Simulation summary

| Formula | Symmetry | Case | Functional | Result |
|---|---|---|---|---|
| In2GaAlAsP3 | Cm, #8 | - | GFN1-xTB (tight binding) | bulk modulus B 68 GPa |
| tantalum arsenide (TaAs) | - | (100)-oriented film, about 9 Å thick, with Ge for the outermost As | SCAN | work function φ 4.76 eV |